First-principles data

Calculations on an In atom (bonded to 6 O at 2.09 to 2.47 Å) in non-crystalline InGaZnO4 (melt-quench model no. 5, without defects) with r2SCAN (remark: such values missed their lab check, which had only other elements; a learned potential made the glass) yield a quadrupole coupling constant C_Q of ¹¹⁵In of 135 MHz and an EFG tensor asymmetry of 0.72.

With LAK on r2SCAN geometries, we obtain for an In atom (bonded to 6 O; 3.42 Å from the defect) at an O vacancy (charge +2; the missing O was bonded to 3 In and 1 Zn; nearest metals Zn at 1.9 Å, In at 2.3 Å, In at 2.4 Å, In at 2.6 Å and In at 3.4 Å) in amorphous InGaZnO_x (In/Ga/Zn molar ratio 3/1/2) (remark: such values missed their lab check, which had only other elements; a learned potential made the glass; includes a lasting rearrangement of the glass) a quadrupole coupling constant C_Q of ¹¹⁵In of 237 MHz.

With HSE06 on r2SCAN geometries, we obtain for an In atom (bonded to 6 O at 2.09 to 2.53 Å) in amorphous InGaZnO_x (In/Ga/Zn molar ratio 2/1/1) (melt-quench model no. 2, without defects) (remark: such values missed their lab check, which had only other elements; a learned potential made the glass) a quadrupole coupling constant C_Q of ¹¹⁵In of -237 MHz.

Calculations on an In atom (bonded to 6 O; to 5 O without the defect; 2.72 Å from the defect) at interstitial H (charge +1; as a hydroxyl; nearest metals In at 2.7 Å, In at 2.7 Å, In at 2.8 Å, In at 3.0 Å and In at 3.1 Å) in amorphous InGaZnO_x (In/Ga/Zn molar ratio 4/1/1) with LAK on r2SCAN geometries (remark: such values missed their lab check, which had only other elements; a learned potential made the glass; the structure isn't a minimum in HSE06; includes a lasting rearrangement of the glass; the sign means little, as η is near 1) yield a quadrupole coupling constant C_Q of ¹¹⁵In of -100 MHz.

Calculations on an In atom (bonded to 6 O; 2.78 Å from the defect) at interstitial H (charge -1; as a hydroxyl; nearest metals In at 2.6 Å, In at 2.8 Å, Zn at 2.8 Å, In at 2.9 Å and Zn at 3.0 Å) in amorphous InGaZnO_x (In/Ga/Zn molar ratio 4/2/3) with r2SCAN (remark: such values missed their lab check, which had only other elements; a learned potential made the glass; it may ionize in a larger cell; metals trap two of the electrons, and in HSE06 such forms are almost never as stable as charge +1) yield a quadrupole coupling constant C_Q of ¹¹⁵In of -179 MHz and an EFG tensor asymmetry of 0.04.